[PBEsol on HSE06 geometries] β-Si3N4 (P6_3/m, No. 176), carbon-carbon pair (C_N–C_N), charge -1, spin 1/2, on the N site with 3 Si at a mean 1.73 Å and the N site with 3 Si at a mean 1.73 Å, about C3h symmetry, nucleus: Si with 4 N at 1.73 to 1.74 Å, 4.35 Å from the atom with the most spin, mean of 6 alike (remark: this charge is never the stable one; the isotropic part lacks core polarization): isotropic ²⁹Si hyperfine coupling a = -1.63 MHz, axial ²⁹Si hyperfine coupling b (A∥ = a + 2b) = -0.18 MHz
[hybrid DFT (HSE06)] Si, carbon-chromium pair (C_Si–Cr_i), charge 0, spin 2, about Cs symmetry, nucleus: Si with 1 C at 1.94 Å, 3 Si at 2.33 to 2.48 Å and 1 Cr at 2.56 Å, 2.56 Å from the atom with the most spin, mean of 2 alike (remark: the isotropic part lacks core polarization): isotropic ²⁹Si hyperfine coupling a = 5.17 MHz, axial ²⁹Si hyperfine coupling b (A∥ = a + 2b) = -0.80 MHz
[r2SCAN on HSE06 geometries] 4H-SiC (P6_3mc, No. 186), fluorine-nitrogen pair (F_C–N_C), 4H polytype, charge +1, spin 1/2, on the hexagonal site of C and the quasi-cubic site of C, about C1 symmetry, nucleus: Si with 3 C at 1.86 to 1.90 Å, with the most spin (remark: this charge is never the stable one; the isotropic part lacks core polarization): isotropic ²⁹Si hyperfine coupling a = -446 MHz, axial ²⁹Si hyperfine coupling b (A∥ = a + 2b) = -53.2 MHz
[DD-PBE0 on HSE06 geometries] α-quartz SiO2 (P3221), B on Si's site next to B on Si's site, charge -1, spin 1/2, about C1 symmetry, nucleus: Si with 4 O at 1.60 to 1.63 Å, 3.81 Å from the atom with the most spin (remark: the isotropic part lacks core polarization): isotropic ²⁹Si hyperfine coupling a = -1.76 MHz, axial ²⁹Si hyperfine coupling b (A∥ = a + 2b) = -0.50 MHz
[PBEsol on HSE06 geometries] Si2N2O (Cmc21), C on N's site next to a vacancy of O, charge 0, spin 1/2, about C1 symmetry, nucleus: Si with 3 N at 1.74 to 1.76 Å, 3.9 Å from the atom with the most spin (remark: the isotropic part lacks core polarization): isotropic ²⁹Si hyperfine coupling a = -35.6 MHz, axial ²⁹Si hyperfine coupling b (A∥ = a + 2b) = -2.95 MHz
[hybrid DFT (HSE06)] zinc-blende SiGe (F-43m), interstitial Cu, an ordered alloy, charge 0, spin 1/2, about Td symmetry, nucleus: Si with 4 Ge at 2.40 Å, 4.61 Å from the atom with the most spin, mean of 12 alike (remark: probably depends on the cell's size; the isotropic part lacks core polarization): isotropic ²⁹Si hyperfine coupling a = -2.93 MHz, axial ²⁹Si hyperfine coupling b (A∥ = a + 2b) = -1.06 MHz